Computed values

diamond (C), point defect Zr(C), most favourable atomic arrangement for each defect charge by HSE06 hybrid DFT → Fermi level above EV at which the stable charge state changes between +1 and 0, for a hydrostatic volume change of -1.5% 0.475 eV, Fermi level above EV at which the stable charge state changes between +1 and 0, for a hydrostatic volume change of +1.5% 0.461 eV, charge transition level ε(+1/0) relative to the VBM at -2% biaxial strain in the (001) plane, most favorable defect orientation 0.414 eV, charge transition level ε(+1/0) relative to the VBM at +2% biaxial strain in the (001) plane, most favorable defect orientation 0.249 eV, ε(+1/0) − E_VBM for the lowest-energy orientation under [110] uniaxial stress at -1% strain 0.456 eV, ε(+1/0) − E_VBM for the lowest-energy orientation under [110] uniaxial stress at +1% strain 0.455 eV
4H-SiC (P63mc), B on C's site next to Ga on Si's site, in its lowest form at each charge by HSE06 hybrid DFT (remark: the pair may not be bound; not checked against measurements) → Fermi level above EV at which the stable charge state changes between -1 and -2, for a hydrostatic volume change of -1.5% 1.946 eV, Fermi level above EV at which the stable charge state changes between -1 and -2, for a hydrostatic volume change of +1.5% 1.917 eV, defect level E(-1/-2) − Ev, (001) biaxial strain of -2% 1.962 eV, defect level E(-1/-2) − Ev, (001) biaxial strain of +2% 1.759 eV, ε(-1/-2) − E_VBM for the lowest-energy orientation under [100] uniaxial stress at -1% strain 1.910 eV, ε(-1/-2) − E_VBM for the lowest-energy orientation under [100] uniaxial stress at +1% strain 1.915 eV
m-HfO2, In(Hf)–Cu(i) pair, most favourable atomic arrangement for each defect charge by HSE06 hybrid DFT (remark: the supercell may bias an open shell's anisotropy; not checked against measurements) → Fermi level above EV at which the stable charge state changes between +2 and +1, for a hydrostatic volume change of -1.5% 0.849 eV, Fermi level above EV at which the stable charge state changes between +2 and +1, for a hydrostatic volume change of +1.5% 0.870 eV, defect level E(+2/+1) − Ev, (001) biaxial strain of -2% 0.883 eV, defect level E(+2/+1) − Ev, (001) biaxial strain of +2% 0.884 eV, thermodynamic transition level ε(+2/+1) relative to the valence band maximum, uniaxial stress along [100] giving -1% strain 0.857 eV, thermodynamic transition level ε(+2/+1) relative to the valence band maximum, uniaxial stress along [100] giving +1% strain 0.849 eV
theta-Al2O3 (C2/m, No. 12), N(O)–H(i) pair, most favourable atomic arrangement for each defect charge by HSE06 hybrid DFT (remark: the pair may not be bound; its two charges lie on unlike sites or axes; not checked against measurements) → Fermi level above EV at which the stable charge state changes between +2 and 0, for a hydrostatic volume change of -1.5% 0.747 eV, Fermi level above EV at which the stable charge state changes between +2 and 0, for a hydrostatic volume change of +1.5% 0.803 eV, defect level E(+2/0) − Ev, (001) biaxial strain of -2% 0.559 eV, defect level E(+2/0) − Ev, (001) biaxial strain of +2% 0.991 eV, thermodynamic transition level ε(+2/0) relative to the valence band maximum, uniaxial stress along [100] giving -1% strain 0.716 eV, thermodynamic transition level ε(+2/0) relative to the valence band maximum, uniaxial stress along [100] giving +1% strain 0.833 eV
low quartz (SiO2), N(O)–Sn(Si) pair, most favourable atomic arrangement for each defect charge by HSE06 hybrid DFT (remark: the supercell may bias an open shell's anisotropy; its two charges lie on unlike sites or axes; not checked against measurements) → Fermi level above EV at which the stable charge state changes between 0 and -1, for a hydrostatic volume change of -1.5% 3.619 eV, Fermi level above EV at which the stable charge state changes between 0 and -1, for a hydrostatic volume change of +1.5% 3.606 eV, defect level E(0/-1) − Ev, (001) biaxial strain of -2% 3.653 eV, defect level E(0/-1) − Ev, (001) biaxial strain of +2% 3.560 eV, ε(0/-1) − E_VBM for the lowest-energy orientation under [100] uniaxial stress at -1% strain 3.616 eV, ε(0/-1) − E_VBM for the lowest-energy orientation under [100] uniaxial stress at +1% strain 3.586 eV
cubic Y2O3 (Ia-3, No. 206), Ge(Y)–O(i) pair, most favourable atomic arrangement for each defect charge by HSE06 hybrid DFT (remark: the supercell may bias an open shell's anisotropy; not checked against measurements) → Fermi level above EV at which the stable charge state changes between +2 and +1, for a hydrostatic volume change of -1.5% 0.637 eV, Fermi level above EV at which the stable charge state changes between +2 and +1, for a hydrostatic volume change of +1.5% 0.711 eV, charge transition level ε(+2/+1) relative to the VBM at -2% biaxial strain in the (001) plane, most favorable defect orientation 0.675 eV, charge transition level ε(+2/+1) relative to the VBM at +2% biaxial strain in the (001) plane, most favorable defect orientation 0.678 eV, ε(+2/+1) − E_VBM for the lowest-energy orientation under [110] uniaxial stress at -1% strain 0.656 eV, ε(+2/+1) − E_VBM for the lowest-energy orientation under [110] uniaxial stress at +1% strain 0.686 eV
cubic GaAs, Ga(As)–S(As) pair, most favourable atomic arrangement for each defect charge by HSE06 hybrid DFT (remark: the spin is unsure) → Fermi level above EV at which the stable charge state changes between +1 and 0, for a hydrostatic volume change of -1.5% 0.229 eV, Fermi level above EV at which the stable charge state changes between +1 and 0, for a hydrostatic volume change of +1.5% 0.241 eV, charge transition level ε(+1/0) relative to the VBM at -2% biaxial strain in the (001) plane, most favorable defect orientation 0.132 eV, charge transition level ε(+1/0) relative to the VBM at +2% biaxial strain in the (001) plane, most favorable defect orientation 0.094 eV, ε(+1/0) − E_VBM for the lowest-energy orientation under [110] uniaxial stress at -1% strain 0.155 eV, ε(+1/0) − E_VBM for the lowest-energy orientation under [110] uniaxial stress at +1% strain 0.211 eV
HfSiO4 (I4_1/amd, No. 141), La(Hf)–V(O) pair, most favourable atomic arrangement for each defect charge by HSE06 hybrid DFT (remark: the supercell may bias an open shell's anisotropy; not checked against measurements) → Fermi level above EV at which the stable charge state changes between -1 and -2, for a hydrostatic volume change of -1.5% 6.669 eV, Fermi level above EV at which the stable charge state changes between -1 and -2, for a hydrostatic volume change of +1.5% 6.585 eV, defect level E(-1/-2) − Ev, (001) biaxial strain of -2% 6.567 eV, defect level E(-1/-2) − Ev, (001) biaxial strain of +2% 6.671 eV, ε(-1/-2) − E_VBM for the lowest-energy orientation under [100] uniaxial stress at -1% strain 6.595 eV, ε(-1/-2) − E_VBM for the lowest-energy orientation under [100] uniaxial stress at +1% strain 6.621 eV
monoclinic ZrO2 (P2_1/c, No. 14), Mg(Zr)–Y(Zr) pair, most favourable atomic arrangement for each defect charge by HSE06 hybrid DFT (remark: the pair may not be bound; its two charges lie on unlike sites or axes; not checked against measurements) → Fermi level above EV at which the stable charge state changes between -1 and -3, for a hydrostatic volume change of -1.5% 1.657 eV, Fermi level above EV at which the stable charge state changes between -1 and -3, for a hydrostatic volume change of +1.5% 1.598 eV, defect level E(-1/-3) − Ev, (001) biaxial strain of -2% 1.761 eV, defect level E(-1/-3) − Ev, (001) biaxial strain of +2% 1.571 eV, thermodynamic transition level ε(-1/-3) relative to the valence band maximum, uniaxial stress along [100] giving -1% strain 1.644 eV, thermodynamic transition level ε(-1/-3) relative to the valence band maximum, uniaxial stress along [100] giving +1% strain 1.611 eV
c-BN, Be(B)–Mg(B) pair, most favourable atomic arrangement for each defect charge by HSE06 hybrid DFT (remark: the pair may not be bound; not checked against measurements) → Fermi level above EV at which the stable charge state changes between -1 and -2, for a hydrostatic volume change of -1.5% 1.877 eV, Fermi level above EV at which the stable charge state changes between -1 and -2, for a hydrostatic volume change of +1.5% 1.813 eV, charge transition level ε(-1/-2) relative to the VBM at -2% biaxial strain in the (001) plane, most favorable defect orientation 1.860 eV, charge transition level ε(-1/-2) relative to the VBM at +2% biaxial strain in the (001) plane, most favorable defect orientation 1.623 eV, ε(-1/-2) − E_VBM for the lowest-energy orientation under [110] uniaxial stress at -1% strain 1.858 eV, ε(-1/-2) − E_VBM for the lowest-energy orientation under [110] uniaxial stress at +1% strain 1.792 eV
beta-Ga2O3 (C2/m), C on O's site next to Fe on Ga's site, in its lowest form at each charge by HSE06 hybrid DFT (remark: the pair may not be bound; the supercell may bias an open shell's anisotropy; not checked against measurements) → Fermi level above EV at which the stable charge state changes between +1 and 0, for a hydrostatic volume change of -1.5% 2.704 eV, Fermi level above EV at which the stable charge state changes between +1 and 0, for a hydrostatic volume change of +1.5% 2.670 eV, defect level E(+1/0) − Ev, (001) biaxial strain of -2% 2.742 eV, defect level E(+1/0) − Ev, (001) biaxial strain of +2% 2.568 eV, thermodynamic transition level ε(+1/0) relative to the valence band maximum, uniaxial stress along [100] giving -1% strain 2.701 eV, thermodynamic transition level ε(+1/0) relative to the valence band maximum, uniaxial stress along [100] giving +1% strain 2.671 eV
wurtzite AlN, Si(Al)–Y(Al) pair, most favourable atomic arrangement for each defect charge by HSE06 hybrid DFT (remark: not checked against measurements) → Fermi level above EV at which the stable charge state changes between +1 and 0, for a hydrostatic volume change of -1.5% 5.252 eV, Fermi level above EV at which the stable charge state changes between +1 and 0, for a hydrostatic volume change of +1.5% 5.186 eV, defect level E(+1/0) − Ev, (001) biaxial strain of -2% 5.363 eV, ε(+1/0) − E_VBM for the lowest-energy orientation under [100] uniaxial stress at -1% strain 5.235 eV, ε(+1/0) − E_VBM for the lowest-energy orientation under [100] uniaxial stress at +1% strain 5.190 eV
zinc-blende BAs, Si(B)–Si(B) pair, most favourable atomic arrangement for each defect charge by HSE06 hybrid DFT (remark: the pair may not be bound; not checked against measurements) → Fermi level above EV at which the stable charge state changes between +2 and +1, for a hydrostatic volume change of -1.5% 1.411 eV, Fermi level above EV at which the stable charge state changes between +2 and +1, for a hydrostatic volume change of +1.5% 1.449 eV, charge transition level ε(+2/+1) relative to the VBM at -2% biaxial strain in the (001) plane, most favorable defect orientation 1.192 eV, charge transition level ε(+2/+1) relative to the VBM at +2% biaxial strain in the (001) plane, most favorable defect orientation 1.165 eV, ε(+2/+1) − E_VBM for the lowest-energy orientation under [110] uniaxial stress at -1% strain 1.308 eV, ε(+2/+1) − E_VBM for the lowest-energy orientation under [110] uniaxial stress at +1% strain 1.369 eV